## Li2O2 (lithium oxide) in P-62m
r2SCAN results
mean mass of the heavier carrier: 2.27 mₑ
ratio of the heavier carrier's mean mass to the lighter one's: 2.85